Calculated properties

| compound | system | method | remark | result |
|---|---|---|---|---|
| adsorbed PH3 on TMS-capped α-cristobalite SiO2(101), 2.4 O-TMS/nm² and 2.4 OH/nm² | molecular adsorption, coverage 0.61 nm⁻² | RPA+rSE@PBEsol//r2SCAN+rVV10 | not checked against measurements; one of several forms of this termination | adsorption energy (negative if bound) -0.33 eV |
| EtNH2 adsorbed on Ru(0001), with a quarter layer of O in hcp hollows (2×2) | molecular adsorption, coverage 0.99 nm⁻² | r2SCAN+rVV10 | not checked against measurements | adsorption energy (negative if bound) -1.83 eV |
| Ti(N(CH3)2)4 adsorbed on Si-terminated C54-TiSi2(111) precovered with 8.8 Si per nm² | surface cell area 1.82 nm² | RPBE//rev-vdW-DF2 | the same calculation in rev-vdW-DF2 missed its lab check on clean surfaces; the search may have missed a lower arrangement of the layer | adsorption energy (negative if bound) 0.17 eV |
| pyridine adsorbed on Si(100)-(2×1), with one F on each dimer atom | molecular adsorption, coverage 0.85 nm⁻² | RPBE-D3//r2SCAN+rVV10 | not checked against measurements; at best metastable, as a reacted form is lower in r2SCAN+rVV10 | adsorption energy (negative if bound) -0.36 eV |
| AlH3(N(CH3)3) adsorbed on Ir(111) precovered with 11.6 Al per nm² | 1.03 nm² cell | optB88-vdW//rev-vdW-DF2 | the same calculation in rev-vdW-DF2 missed its lab check on clean surfaces; the surface itself rearranges; an adsorbed state may be short-lived; the search may have missed a lower arrangement of the layer | adsorption energy (negative if bound) -1.41 eV |
| AlBr(ads) on Mo(110) | - | RPBE//rev-vdW-DF2 | the same calculation in rev-vdW-DF2 missed its lab check; some starts fell apart, so it may be short-lived | adsorption energy (negative if bound) -2.41 eV; formation energy (against Al(s), HBr(g) and H2(g)) -2.10 eV |
| HfCp(NMe2)3 adsorbed on bare α-MoO3(010) | molecular adsorption, coverage 0.77 nm⁻² | HSE06-D3//r2SCAN+rVV10 | not checked against measurements; the program warned about an electronic state; the gap nearly closes, so it's sensitive to the cell and method | adsorption energy (negative if bound) -1.00 eV |
| AlCl3 on the fluorinated (001) surface of monoclinic HfO2 carrying 7.6 bridging F atoms per nm² | molecular adsorption, coverage 0.95 nm⁻² | HSE06-D3//r2SCAN+rVV10 | not checked against measurements; one of several forms of this termination; counts from the monomer, though the vapour can be largely dimers; the surface is metastable, as it has a lower form | adsorption energy (negative if bound) -2.52 eV |
| H2S on H-terminated diamond(100)-(2×1), one H per dimer atom | molecular adsorption, coverage 0.99 nm⁻² | RPBE-D3//r2SCAN+rVV10 | not checked against measurements | adsorption energy (negative if bound) -0.17 eV |
| SiH(NMe2)3 adsorbed on hydroxylated monoclinic ZrO2(-111), with 4.5 bridging OH per nm² | molecular adsorption, coverage 0.75 nm⁻² | rev-vdW-DF2//r2SCAN+rVV10 | not checked against measurements; a bond of the surface opens | adsorption energy (negative if bound) -1.06 eV |
| adsorbed H2O on the O-terminated TiN(111) surface, where O fully occupies the next N layer and every third O carries one H | molecular adsorption, coverage 1.08 nm⁻² | rev-vdW-DF2 | not checked against measurements; an idealized termination | adsorption energy (negative if bound) -0.60 eV |
| [Al(NMe2)3]2 adsorbed on hydroxylated α-Al2O3(0001), with 15.3 bridging OH per nm² | molecular adsorption, coverage 0.73 nm⁻² | HSE06-D3//r2SCAN+rVV10 | not checked against measurements | adsorption energy (negative if bound) -1.14 eV |
| AlMe2Cl adsorbed on bare anatase TiO2(101) | molecular adsorption, coverage 0.86 nm⁻² | RPA+rSE@PBEsol//r2SCAN+rVV10 | not checked against measurements; counts from the monomer, though the vapour can be largely dimers | adsorption energy (negative if bound) -2.36 eV |
| dicobalt hexacarbonyl tert-butylacetylene adsorbed on bare NiSi(010), in the setting Pnma, whose b is the shortest axis | coverage 0.44 per nm², intact | vdW-DF2 | not checked against measurements; may include a relaxation of the slab itself; partly dissociated, with a bond stretched by over 18%; the thin slab distorts; the surface is metastable, as it has a lower form; a bond of the surface opens | adsorption energy (negative if bound) -1.07 eV |
| SiMe3(NEt2) adsorbed on bare θ-TaN(0001), ending in Ta | coverage 1.12 per nm², intact | rev-vdW-DF2 | the same calculation in r2SCAN+rVV10 missed its lab check; the surface is metastable, as it has a lower form; at best metastable, as a reacted form is lower in r2SCAN+rVV10 | adsorption energy (negative if bound) -0.83 eV |